First-principles data

| Compound | Symmetry | Functional | Result |
|---|---|---|---|
| half-Heusler NiLuSb | F-43m, cubic | DFT-PBEsol | Hill shear modulus 67.67 GPa; E_Hill 167.8 GPa; C11 212.2 GPa; C12 55.12 GPa; C44 61.25 GPa |
| trigonal Ag-Cu-Ga compound AgCuGa | P3m1, trigonal | PET-OMat-S (machine-learned potential) | Hill shear modulus 20.61 GPa; E_Hill 57.50 GPa; C11 114.3 GPa; C12 81.57 GPa; C13 70.95 GPa; C33 146.6 GPa |